Calculated properties

Q: What does DFT (r2SCAN) give for K₃NaC₄N₄ in Pm?
A: The mean distance from K to its 4 nearest neighbours is 2.819 Å and the mean distance from Na to its 4 nearest neighbours is 2.502 Å.